Calculated properties

Calculations on Ti substituting for W in W2MoN3 (P-6m2) (1 in 8) with r²SCAN yield a density of states within about 0.4 eV of the Fermi level of 0.400 states/eV per atom.
With GGA-PBE, we obtain for a neutral vacancy on the O sublattice (VO) (site 2 of 2) in Cu2YBaO5 (P4/mmm, #123) (36-atom supercell) (remark: doubtful) a density of states within about 0.4 eV of the Fermi level of 0.351 states/eV per atom.
With RPBE, we obtain for As substituting for Si (site 1 of 2) in TaTi3Si4 (Pmmm) (1 in 16) a density of states within about 0.4 eV of the Fermi level of 0.583 states/eV per atom.
With GGA-PBE, we obtain for an Ag atom occupying a Cu lattice site (AgCu) in CuCaO2 (P4/mmm, #123) (x_Ag = 25%) a density of states within about 0.4 eV of the Fermi level of 0.179 states/eV per atom.